First-principles data

According to binary-encounter-Bethe (BEB) theory on G0W0 levels//ωB97X-D3(BJ), gaseous CF3Cl (name: chlorotrifluoromethane) (remark: not checked against measurements) has a rate coefficient for ionization by electron impact (Maxwell–Boltzmann distribution, k_BT_e = 2 eV) of 3.8e-17 m³/s, a rate coefficient for ionization by electron impact (Maxwell–Boltzmann distribution, k_BT_e = 3 eV) of 5.1e-16 m³/s, a rate coefficient for ionization by electron impact (Maxwell–Boltzmann distribution, k_BT_e = 5 eV) of 5e-15 m³/s and a rate coefficient for ionization by electron impact (Maxwell–Boltzmann distribution, k_BT_e = 10 eV) of 3.6e-14 m³/s. At the r²SCAN+rVV10 on rescaled PBEsol geometries level, the [1-10] step on the (110) surface of tungsten disilicide (C11b structure, unreconstructed, one-layer-high step edge) (remark: not checked against measurements; not converged with the slab's thickness or the k-mesh; the unreconstructed terrace may be unstable against steps; not resolved from the numerical error) shows a step-step interaction coefficient A (energy per unit length A/w², terrace width w) of -461 meV Å. According to HSE06-D3(BJ)//r²SCAN+rVV10, the reaction O-H* + Si2Cl6 → O-Si(SiCl3)Cl2* + HCl (first ligand exchange; SiCl3 = trichlorosilyl) on hydroxylated monoclinic ZrO2(-111), with 4.5 bridging OH per nm² (1.33 nm² cell) (remark: the saddle covers only part of the step) has a computed thin-slab band gap with surface states for the activated complex of 4.19 eV. According to ωB97M-V with measured sublimation enthalpies, the reaction Co(tmeda)Cl2(g) + 2/7 (CH3)2NNH2(g) → Co(s) + 6/7 tmeda(g) + 1/7 CH3N(CH3)CHCHN(CH3)CH3(g) + 4/7 HCN(g) + 2 HCl(g) (tmeda: tetramethylethylenediamine) (remark: this method missed its lab check) has a change in enthalpy on reaction, ΔH, at 298 K of 2.09 eV. According to optB88-vdW//rev-vdW-DF2, the Langmuir–Hinshelwood step BH3* + F* → BH2* + HF* on the (111) surface of Rh precovered with 11.9 F per nm² (lateral cell area: 1.01 nm²) (remark: the same calculation in rev-vdW-DF2 missed its lab check on clean surfaces' barriers; only an estimate, as no saddle converged) has a ΔE‡ from the separately adsorbed reactants of 0.46 eV. According to r²SCAN with a full core hole, an O atom (of a hydroxyl; neighbours Ga at 2.05 Å (which has 6 O), Ga at 2.12 Å (5 O), Ga at 2.19 Å (5 O); H at 0.979 Å; 0.98 Å from the defect) at interstitial H (charge +1; as a hydroxyl; nearest metals Ga at 2.5 Å, Ga at 2.5 Å, Ga at 2.6 Å, Ga at 2.8 Å and Ga at 2.8 Å) in amorphous Ga2O3 (remark: such values missed their lab check; a learned potential made the glass) has an O K-edge onset energy relative to that of the same atom in the defect-free cell of 1.27 eV and a defect-induced shift of the same atom's O K-edge absorption centroid of 0.53 eV. According to RPBE//r²SCAN+rVV10, the reaction Al* + 3 F* + 2 Hdmae(g) → AlF(dmae)2(g) + 2 HF(g) (dmae = 2-dimethylaminoethoxide) at the added Al atom (originally bonded to 5 F) on α-AlF3(01-12) decorated with a single added AlF3 unit (A = 1.92 nm² per surface cell) (remark: r2SCAN+rVV10 missed its lab check on which materials etch) has an overall reaction energy per atom removed of 1.66 eV. According to HSE06 on r²SCAN geometries, the O atom (of those within 4 Å) whose 1s level changes most at interstitial H (charge -1) in amorphous indium-zinc oxide (1:3 In:Zn) (remark: such values missed their lab check; a learned potential made the glass; some sites may ionize in a larger cell; some sites aren't minima in HSE06; some sites include a lasting rearrangement of the glass; most sites probably have a lower form) has a mean absolute nuclear quadrupole coupling constant C_Q of oxygen-17 across 28 sites of 2.79 MHz, a minimum magnitude of the ¹⁷O quadrupolar coupling constant C_Q over 28 sites of 0.80 MHz, a ¹⁷O C_Q magnitude (max of 28 sites) of 5.15 MHz, a 1σ scatter of absolute ¹⁷O C_Q values over 28 sites of 1.19 MHz, an absolute value of C_Q(¹⁷O), averaged over the 7 sites with 2 In + 2 Zn coordination of 2.03 MHz and an absolute value of C_Q(¹⁷O), averaged over the 13 sites with 1 In + 3 Zn coordination of 2.86 MHz. According to r2SCAN, the complex formed by a substitutional manganese impurity at the gallium site and a beryllium interstitial in hexagonal gallium nitride (charge +2, Cs symmetry, local vibrational mode: the 4th highest of 7, mostly of atoms other than the defect's Be, in a phonon gap) has a KE(N)/KE(mode) for N at 1.68 Å from defect Be (higher ratio of 2 such atoms) of 0.37, a KE(N)/KE(mode) for N at 1.68 Å from defect Be (lower ratio of 2 such atoms) of 0.36 and a fractional contribution to the kinetic energy of the mode from one nitrogen atom located 1.64 Å from the defect beryllium of 0.16. According to RPBE//rev-vdW-DF2, HI on the TMM-covered Ru(0001) surface (2.9 TMM nm⁻²) (1.02 nm² cell, tmm: trimethylenemethane) (remark: the same calculation in rev-vdW-DF2 missed its lab check on clean surfaces) has an E_ads (negative if bound) of 0.07 eV. At the rev-vdW-DF2 level, OH adsorbed on Ir(211) precovered with 1.6 hfac per nm² (1.82 nm² cell, hfac: hexafluoroacetylacetonate) (remark: this method missed its lab check on clean surfaces; the clean surface's cell may differ in width) shows a shift in adsorption energy vs. the clean surface (positive if weaker) of 0.03 eV. According to r2SCAN, a Zn atom (with a share of the trapped electrons; neighbours O at 1.91 and 1.97 Å; nearest metal Ga at 2.49 Å; 1.5 Å from the defect) at an O vacancy (charge 0; the missing O was bonded to 2 In, 1 Ga and 1 Zn; nearest metals Zn at 1.5 Å, Ga at 1.6 Å, In at 2.7 Å, In at 2.7 Å and Zn at 3.2 Å) in amorphous In-Ga-Zn oxide (In:Ga:Zn = 2:1:2) (remark: a learned potential made the glass) has a n_s(defect) − n_s(no defect) within the same atom's sphere of 0.12. At the HSE06 level, Ga on Zn's site next to Li on Zn's site in InGaZnO4 (P2/m) (Ga and Zn ordered in rows, charge +1, spin 1/2, about C1 symmetry, nucleus: Zn with 4 O at 1.96 to 2.04 Å, 2.04 Å from the atom with the most spin) shows an eQV_zz/h (⁶⁷Zn) of 14.0 MHz, an asymmetry of the EFG tensor of 0.44, a Voronoi spin population of the atom of -0.002 electrons, an integrated s spin density inside the atomic PAW sphere of -0.003 electrons, a p contribution to the site's PAW-sphere spin magnetisation of -0.005 electrons and an atomic d spin population ρ_d (PAW sphere) of 0.007 electrons. According to RPBE//rev-vdW-DF2, Zr(CH3CH(CH2)CH3)F3* ⟶ ZrF3* + CH3CH(CH2)CH3* over the Al termination of D023-type ZrAl3(110) has a forward barrier E_a,fwd, referenced to the adsorbed reactant of 1.03 eV. According to DD-PBE0 on HSE06 geometries, the complex formed by a substitutional aluminum impurity at the silicon site and a substitutional hafnium impurity at the silicon site in β-silicon nitride (charge 0, spin 1/2, about Cs symmetry, nucleus: Si with 4 N at 1.71 to 1.72 Å, 1.72 Å from the atom with the most spin) has a Voronoi spin population of the atom of 0.005 electrons. According to RPBE on r²SCAN geometries, W impurity in Al3Ni2 (P-3m1) (chemical-potential range limited by precipitation of the pure elements or by vacancies forming spontaneously, without other compounds as competing phases) (remark: the same calculation in r2SCAN missed its lab check) has an equilibrium activation energy Q for diffusion via Al vacancies in the Ni-rich limit, measured from its lowest-energy site of 2.68 eV and an Al-rich equilibrium activation enthalpy of diffusion via V_Al, with its most stable site as the zero of energy of 4.05 eV.